DFT results

We ran HSE06 hybrid DFT on NaTl2ScCl6 in P21/c and found that its calculated least direct gap is 4.81 eV, its calculated band gap with spin-orbit coupling is 4.63 eV and its calculated least direct gap with spin-orbit coupling is 4.75 eV.

When PrCu3Ru4O12 in Im-3 is calculated with r2SCAN+U, the plasma frequency is 2.01 eV, the rms Fermi velocity is 2.46 ×10⁵ m/s, the resistivity times mean free path is 32.3 ×10⁻¹⁶ Ω m² and the spin polarisation of current is -100 %.

We ran r2SCAN+rVV10 on K2TiSb2S6 in C2/m and found that its electron density of states mass is 7.4 m_e, its effective density of conduction states at 300 K is 5.1e+20 per cm³, its distance to the next conduction band is 0.03 eV, its hole mass is 0.27 m_e, its hole density of states mass is 1.1 m_e and its effective density of valence states at 300 K is 2.8e+19 per cm³.

We ran r2SCAN+U on SrUO3 in Pnma and found that its hole mass (along c) is 2.6 m_e, its hole mass (along b) is 3.6 m_e and its hole mass (along a) is 3.8 m_e.

When Ba2In6Sn in P-3m1 is calculated with r2SCAN meta-GGA, the unscreened plasma energy of free electrons is 3.76 eV, the least unscreened plasma energy over polarisations is 2.91 eV, the lowest plasmon is 10.66 eV, the plasmonic quality −ε1/ε2 at 633 nm is 0.51, the sunlight absorbed by an opaque piece is 33 % and the daylight through a 10 nm film is 22 %.

We ran HSE06 hybrid DFT on Tl3Mg2Cl7 in Cmmm and found that its calculated band gap is 4.5 eV.

We ran r2SCAN+rVV10 shifted to the HSE06 gap on Rb2YNpS4 in P2/m and found that its calculated onset above band gap is 0.10 eV, its onset of direct absorption at 10 per μm is 2.71 eV, its direct absorption at 589 nm is 0.78 per μm and its efficiency of an ideal solar cell 0.5 μm thick by direct absorption is 19.4 %.

When Ti2InC MAX phase is calculated with r2SCAN meta-GGA, the elastic constant (C11) is 305 GPa, the elastic constant (C12) is 70.7 GPa, the elastic constant (C13) is 57.4 GPa, the elastic constant (C33) is 266 GPa and the elastic constant (C44) is 93.2 GPa.

When RbAg5S3 in P-62c is calculated with r2SCAN shifted to the HSE06 gap, the refractive index at 589 nm (across c) is 2.89 and the refractive index at 589 nm (along c) is 2.92.

We ran r2SCAN meta-GGA on Hf2SnC in R3m and found that its mean interband ε2 from 800 to 2500 nm is 18.

We ran r2SCAN meta-GGA on Ca5Cu2Rh2O12 in P1 and found that its elastic constant (C11) is 166 GPa, its elastic constant (C12) is 75.8 GPa, its elastic constant (C13) is 79.0 GPa, its elastic constant (C22) is 175 GPa, its elastic constant (C23) is 59.4 GPa and its elastic constant (C33) is 128 GPa.

When Mn5PdPt4 in Pmmm is calculated with r2SCAN meta-GGA, the field gradient Vzz (Pd) is 5.96 ×10²¹ V/m², the field gradient's asymmetry (Pd) is 0.21, the quadrupole coupling size (Pd) is 95.1 MHz and the highest NQR line (Pd) is 28.3 MHz.